First-principles data

## Ba2 Ni2 O7 S1 Sr4 (P-1)
HSE06 results
formation energy: -2.2 eV/atom

## Cd3 Hg1 S1 Te3 (P3m1)
PET-MAD-S 1.6+D3(BJ) (machine-learned potential) results
formation energy: -0.5 eV/atom

## Al1 Ga1 Se6 Zn3 (R3m)
LDA results
remark: doubtful: it includes the strain energy of another functional's geometry
formation energy: -0.6 eV/atom

## Al2 Ta1 (Cmcm)
GGA-PBEsol results
formation energy: -0.2 eV/atom

## Al7 P5 Sb2 (R3m)
PBEsol+D3 results
remark: doubtful: it includes the strain energy of another functional's geometry
formation energy: -0.4 eV/atom

## Al5 As2 Sb3 (Cm)
BEEF-vdW results
formation energy: -0.3 eV/atom

## Ag1 As1 Ca1 O4 (I-4)
r²SCAN results
formation energy: -1.7 eV/atom

## Ge1 S4 Se4 Si3 (P1)
r²SCAN+D3(BJ)-ATM results
remark: doubtful: it includes the strain energy of another functional's geometry
formation energy: -0.6 eV/atom

## KZnP (P63/mmc)
WC results
formation energy: -0.5 eV/atom

## Hf1 In2 Zn1 (I-4m2)
GGA-PBEsol results
formation energy: -0.1 eV/atom

## Ba4ZnAl (P4/mmm)
HSE06 results
remark: doubtful: it includes the strain energy of another functional's geometry
formation energy: -0.1 eV/atom

## Cu1 I6 Mg2 (C2/m)
r²SCAN+rVV10 results
formation energy: -1.1 eV/atom

## Ge1 Pt2 (I4/mmm)
LDA results
formation energy: -0.4 eV/atom

## P1 Te1 Y2 (R-3m)
optB88-vdW results
formation energy: -1.7 eV/atom

## Ca1 In1 La2 (P4/mmm)
r²SCAN results
formation energy: -0.3 eV/atom

## Cr3Si-type Nb3Sb
GGA-PBEsol results
formation energy: -0.3 eV/atom

## Ba1 F1 Ni1 P1 (P4/nmm)
GGA-PBEsol results
formation energy: -2.0 eV/atom

## SrAuSn (P63/mmc)
LDA results
remark: doubtful: it relaxed to a cell whose proportions differ from the given one's by over 8%
formation energy: -0.8 eV/atom

## Sc3 Se1 (Cmcm)
rMS-RPBEl results
remark: doubtful: it includes the strain energy of another functional's geometry
formation energy: -0.8 eV/atom

## Au1 Cu1 Sc1 (Cmcm)
BLYP results
remark: doubtful: it includes the strain energy of another functional's geometry
formation energy: -0.6 eV/atom

## MgPbS2 (P63mc)
SCAN+rVV10 results
formation energy: -1.1 eV/atom

## As1 O4 Sc1 (P2/c)
TPSS results
remark: doubtful: it includes the strain energy of another functional's geometry
formation energy: -2.2 eV/atom

## As1 Nb3 P2 (Fdd2)
LDA results
formation energy: -1.0 eV/atom

## Al1 P1 Si1 (R3m)
r²SCAN results
formation energy: -0.4 eV/atom

## Nb3 Ru6 Ta1 (Amm2)
GGA-PBEsol results
formation energy: -0.1 eV/atom

## C2 Ge3 Si3 (Cm)
GGA-PBEsol results
formation energy: 0.3 eV/atom

## wurtzite GaAs (P63mc)
N12 results
formation energy: -0.3 eV/atom
measured: GaAs (F-43m): formation enthalpy -17.7 kcal/mol (298 K)

## LaCu3Al2 (P6/mmm)
r²SCAN results
formation energy: -0.3 eV/atom

## Ba1 Ca1 S3 Se1 Sr2 (Pm)
SG4 results
remark: doubtful: it includes the strain energy of another functional's geometry
formation energy: -2.0 eV/atom

## Mg1 Pb4 S2 Se1 Te2 (C2/m)
LDA results
formation energy: -0.6 eV/atom

## Ca1 Ir1 La1 Sr2 (P4/mmm)
r²SCAN-L results
formation energy: -0.3 eV/atom

## Cu1 Pt2 Zn1 (P4/mmm)
AM05 results
formation energy: -0.4 eV/atom